Calculated properties

formula, space group, theory, shear elastic modulus [GPa], elastic modulus [GPa]
Ta25Sr4O40, P2/m, r²SCAN, 90, 236